With PBE+D3(BJ), we obtain for CaHgH3F in Amm2 a volume of 14.5 Å³/atom. Calculations on CuAu-ordered AlGaAs2 in P-4m2 with TPSS yield a volume of 23.3 Å³/atom.